DFT results

compound  space group  theory  result
rhombohedral CdZnSnGeO6  R3  GGA-PBEsol  directionally averaged hole effective mass (harmonic mean) 2.408 m0
CaZnO2  R3m  WC  enthalpy of formation -2.06 eV per atom